Calculated properties

| compound | symmetry | case | functional | result |
|---|---|---|---|---|
| D022 VAl$_3$ | - | Zr$_{Al}$ defect (site 2 of 2), 16.7% Zr | PBEsol | density of states within about 0.4 eV of the Fermi energy 0.650 states/eV per atom |
| monoclinic Nb$_2$S$_3$ | C2/m | - | MACE-MPA-0 (machine-learned potential) | Debye temperature from elastic constants 367.9 K |